Calculated properties

- amorphous InGaZnO₄ capped with amorphous Al₂O₃, Zn atom (bonded to 4 O at 1.91 to 2.10 Å; 1.8 Å into the amorphous InGaZnO4 from the interface) in a stack: DFT-HSE06 (remark: one small model of the interface) ground-state IAO charge of Zn 1.52 e
- As2Se3 in C2/m, interstitial Ta: DFT-HSE06 (remark: a lower state may be missing; the guest may have taken a host atom's site; a further charge may be stable; this method missed its lab check) highest thermodynamically stable charge state 3 e
- polar dissociation of an isolated AgCl(CO) molecule to AgCl⁻ and CO⁺ by electron impact: PBE0-D3(BJ)//ωB97X-D3(BJ) (remark: not checked against measurements) minimum energy thermochemically required for the reaction at 0 K 13.61 eV
- monoclinic gallium(III) oxide, C-on-O substitution, at the O site with 3 Ga neighbors (average distance 1.91 Å), spin moment 1 μB in the +3 charge state and 0 μB in the +2 charge state, with the +3 charge state in a metastable structure: DFT-HSE06 (remark: it has rearranged away from the named sites; one charge is never the lowest (negative U); the host also self-traps holes; such barriers missed their lab check, and real ones can be far lower) classical hole capture barrier at charge +2 from the configuration coordinate diagram 0.03 eV, Marcus barrier height for hole trapping at the defect with charge +2 0.01 eV
- reaction Mo((CH3)3CN)2(N(CH3)2)2(NH3)* → Mo((CH3)3CN)2(HN(CH3)2)(N(CH3)2)(NH2)* on Mo/N-terminated β-Mo2N(001): optB88-vdW//rev-vdW-DF2 (remark: this method puts whole depositions too far uphill; the program warned about an electronic state) reaction energy with each species adsorbed separately 0.06 eV
- bare Co(0001) slab, Cl atom (bonded to 3 Co of the surface) of reacted MoO2Cl2 (split into ClMoO2 (on Co) and Cl (on Co)), at a coverage of 1.19/nm²: r2SCAN ΔSCF on r2SCAN+rVV10 geometries (remark: its lab check passed, but had no case like this; other products may be lower) Cl 2p3/2 core-electron binding energy (CEBE) from E_F on a scale anchored to one measured line 198.57 eV
- Hf₀.₅Zr₀.₅O₂ (polar orthorhombic Pca2₁) doped with Co on 3.12% of the cation sublattice and charge-balanced by vacancies on 1.56% of O sites, mechanically free, single Zr₁₆Hf₁₅CoO₆₃ SQS, monodomain, long axis as 1, polarization as 3, sign of P taken from the fluorite reference: DFT-PBEsol (remark: not checked against measurements) elastic constant C44 79 GPa, elastic constant C55 78 GPa, elastic constant C66 115 GPa
- amorphous Al₂O₃ with 7.2 OH/nm², MoOF4 adsorbed on a full inhibitor layer of acetic acid (bound by AcOH + OH* → C2H3O2* + H2O; 5.4 per nm²), less one molecule per cell,, surface cell area 1.11 nm²: r2SCAN+rVV10 (remark: not checked against measurements; a better pose may have been missed; includes a rearrangement of the surface; one patch of a glass that a learned potential made; the reference layer relaxed to a lower form; the slab has a lower form) molecular adsorption energy, E(surface + molecule) − E(surface) − E(molecule) -1.04 eV
- an O dangling bond (backed by one Si) near the interface of SiO2 on Si0.75Ge0.25(001) strained to Si, 5.3 Å into the amorphous SiO2 from interface 1, total charge 0, reaction: O-H + H′2 → O-H′ + HH′: r2SCAN + transition-state theory with a kT/h prefactor (remark: one path at one site in one model; the reactants have a lower arrangement; the same calculation in HSE06 missed its lab check) log10 k_f (k_f in s⁻¹, ZPE-corrected) at 125 °C -20.9, log10 k_f (k_f in s⁻¹, ZPE-corrected) at 400 °C -6.9
- N2H4* → NH2NH* + H* on Ir(111) precovered with 3.9 NH/nm², 1.03 nm² cell: RPBE//rev-vdW-DF2 (remark: the layer has a lower arrangement that the search missed; the search may have missed a lower arrangement of the layer) reaction barrier measured from the adsorbed reactant 0.95 eV, reverse activation barrier from the separately adsorbed products 0.55 eV, ΔE_TS relative to the clean surface (gas-phase reference for both) 0.53 eV
- baddeleyite-type hafnia, Co interstitial, net magnetization 2 μB (q = +1), 1 μB (q = 0), metastable geometry for q = +1: DFT-r2SCAN (remark: such energies were too low in their lab check) vertical photoionization energy for electron emission from charge state 0 2.32 eV
- GaEt3 adsorbed on bare TiN(111), ending in Ti, intact molecule, surface coverage 1.08 nm^-2: rev-vdW-DF2 (remark: at best metastable, as a reacted form is lower in r2SCAN+rVV10) shortest bond from adsorbate Ga to surface Ti 2.68 Å